Computed values

According to transition-state theory on ωB97M(2)//PBE0-D3(BJ), the gas-phase reaction AlH2(NHMe) → AlH + MeNH2 (remark: not checked against measurements; the program warned about an electronic state) has a log10 of the first-order rate coefficient at the high-pressure limit, in s⁻¹, at 200 °C of -18.7, a log10 of the first-order rate coefficient at the high-pressure limit, in s⁻¹, at 300 °C of -13.1 and a log10 of the first-order rate coefficient at the high-pressure limit, in s⁻¹, at 400 °C of -9.1.

At the transition-state theory on CCSD(T)//PBE0-D3(BJ) level, the gas-phase reaction Sr(OtBu)2 → Sr(OH)(OtBu) + Me2C=CH2 (remark: not checked against measurements) shows a log10 of the first-order rate coefficient at the high-pressure limit, in s⁻¹, at 200 °C of -15.4, a log10 of the first-order rate coefficient at the high-pressure limit, in s⁻¹, at 300 °C of -10.5 and a log10 of the first-order rate coefficient at the high-pressure limit, in s⁻¹, at 400 °C of -6.9.

At the transition-state theory on ωB97M(2)//ωB97M-V level, the gas-phase reaction PH2Br → PH + HBr (remark: not checked against measurements; the products need a change of spin) shows a log10 of the first-order rate coefficient at the high-pressure limit, in s⁻¹, at 200 °C of -18.6, a log10 of the first-order rate coefficient at the high-pressure limit, in s⁻¹, at 300 °C of -12.8 and a log10 of the first-order rate coefficient at the high-pressure limit, in s⁻¹, at 400 °C of -8.8.

According to transition-state theory on ωB97M-V//PBE0-D3(BJ), the gas-phase reaction La(nPr)3 → LaH(nPr)2 + propene (remark: not checked against measurements; the saddle lies below the separated products) has a log10 of the first-order rate coefficient at the high-pressure limit, in s⁻¹, at 200 °C of 5.2, a log10 of the first-order rate coefficient at the high-pressure limit, in s⁻¹, at 300 °C of 6.7 and a log10 of the first-order rate coefficient at the high-pressure limit, in s⁻¹, at 400 °C of 7.8.

According to transition-state theory on CCSD(T)//PBE0-D3(BJ), the gas-phase reaction PH2(SMe) → PH + MeSH (remark: not checked against measurements; the products need a change of spin) has a log10 of the first-order rate coefficient at the high-pressure limit, in s⁻¹, at 200 °C of -11.2, a log10 of the first-order rate coefficient at the high-pressure limit, in s⁻¹, at 300 °C of -6.9 and a log10 of the first-order rate coefficient at the high-pressure limit, in s⁻¹, at 400 °C of -3.8.

According to transition-state theory on ωB97M(2)//PBE0-D3(BJ), the gas-phase reaction SiH2(NEt2)2 → SiH(NEt2) + HNEt2 (remark: not checked against measurements) has a log10 of the first-order rate coefficient at the high-pressure limit, in s⁻¹, at 200 °C of -18.5, a log10 of the first-order rate coefficient at the high-pressure limit, in s⁻¹, at 300 °C of -13.0 and a log10 of the first-order rate coefficient at the high-pressure limit, in s⁻¹, at 400 °C of -9.1.

According to transition-state theory on CCSD(T)//PBE0-D3(BJ), the gas-phase reaction Te(NiPr2)2 → Te(NHiPr)(NiPr2) + propene (remark: not checked against measurements) has a log10 of the first-order rate coefficient at the high-pressure limit, in s⁻¹, at 200 °C of -15.8, a log10 of the first-order rate coefficient at the high-pressure limit, in s⁻¹, at 300 °C of -10.7 and a log10 of the first-order rate coefficient at the high-pressure limit, in s⁻¹, at 400 °C of -7.1.

At the transition-state theory on ωB97M-V//PBE0-D3(BJ) level, the gas-phase reaction CaEt2 → CaHEt + C2H4 (remark: not checked against measurements; the saddle lies below the separated products) shows a log10 of the first-order rate coefficient at the high-pressure limit, in s⁻¹, at 200 °C of 4.8, a log10 of the first-order rate coefficient at the high-pressure limit, in s⁻¹, at 300 °C of 6.3 and a log10 of the first-order rate coefficient at the high-pressure limit, in s⁻¹, at 400 °C of 7.4.

According to transition-state theory on ωB97M-V//PBE0-D3(BJ), the gas-phase reaction HfCl3(NEtMe) → HfHCl3 + MeN=CHMe (remark: not checked against measurements; the saddle lies below the separated products) has a log10 of the first-order rate coefficient at the high-pressure limit, in s⁻¹, at 200 °C of -6.3, a log10 of the first-order rate coefficient at the high-pressure limit, in s⁻¹, at 300 °C of -2.9 and a log10 of the first-order rate coefficient at the high-pressure limit, in s⁻¹, at 400 °C of -0.5.

According to transition-state theory on r2SCAN-D4//PBE0-D3(BJ), the gas-phase reaction TaCl4(NHiPr) → TaHCl4 + HN=CMe2 (remark: not checked against measurements; the saddle lies below the separated products) has a log10 of the first-order rate coefficient at the high-pressure limit, in s⁻¹, at 200 °C of -3.9, a log10 of the first-order rate coefficient at the high-pressure limit, in s⁻¹, at 300 °C of -0.9 and a log10 of the first-order rate coefficient at the high-pressure limit, in s⁻¹, at 400 °C of 1.2.

According to transition-state theory on ωB97M(2)//PBE0-D3(BJ), the gas-phase reaction TeHEt → Te + C2H6 (remark: not checked against measurements; the products need a change of spin) has a log10 of the first-order rate coefficient at the high-pressure limit, in s⁻¹, at 200 °C of -4.9, a log10 of the first-order rate coefficient at the high-pressure limit, in s⁻¹, at 300 °C of -1.8 and a log10 of the first-order rate coefficient at the high-pressure limit, in s⁻¹, at 400 °C of 0.4.

According to transition-state theory on CCSD(T)//PBE0-D3(BJ), the gas-phase reaction Zr(NHtBu)(NMe2)3 → Zr(NH2)(NMe2)3 + Me2C=CH2 (remark: not checked against measurements) has a log10 of the first-order rate coefficient at the high-pressure limit, in s⁻¹, at 200 °C of -18.2, a log10 of the first-order rate coefficient at the high-pressure limit, in s⁻¹, at 300 °C of -12.7 and a log10 of the first-order rate coefficient at the high-pressure limit, in s⁻¹, at 400 °C of -8.9.

At the transition-state theory on r2SCAN-D4//PBE0-D3(BJ) level, the gas-phase reaction ZnHI → Zn + HI (remark: not checked against measurements) shows a log10 of the first-order rate coefficient at the high-pressure limit, in s⁻¹, at 200 °C of -12.6, a log10 of the first-order rate coefficient at the high-pressure limit, in s⁻¹, at 300 °C of -7.9 and a log10 of the first-order rate coefficient at the high-pressure limit, in s⁻¹, at 400 °C of -4.6.

At the transition-state theory on ωB97M-V//PBE0-D3(BJ) level, the gas-phase reaction Ge2H6 → GeH(GeH3) + H2 (remark: not checked against measurements) shows a log10 of the first-order rate coefficient at the high-pressure limit, in s⁻¹, at 200 °C of -6.8, a log10 of the first-order rate coefficient at the high-pressure limit, in s⁻¹, at 300 °C of -3.1 and a log10 of the first-order rate coefficient at the high-pressure limit, in s⁻¹, at 400 °C of -0.4.

According to transition-state theory on r2SCAN-D4//PBE0-D3(BJ), the gas-phase reaction BCl2(NHEt) → BCl2(NH2) + C2H4 (remark: not checked against measurements) has a log10 of the first-order rate coefficient at the high-pressure limit, in s⁻¹, at 200 °C of -22.3, a log10 of the first-order rate coefficient at the high-pressure limit, in s⁻¹, at 300 °C of -16.0 and a log10 of the first-order rate coefficient at the high-pressure limit, in s⁻¹, at 400 °C of -11.5.

At the transition-state theory on PBE0-D3(BJ) level, the gas-phase reaction SbH2(iPr) → SbH + C3H8 (remark: not checked against measurements; the products need a change of spin) shows a log10 of the first-order rate coefficient at the high-pressure limit, in s⁻¹, at 200 °C of -5.3, a log10 of the first-order rate coefficient at the high-pressure limit, in s⁻¹, at 300 °C of -2.0 and a log10 of the first-order rate coefficient at the high-pressure limit, in s⁻¹, at 400 °C of 0.3.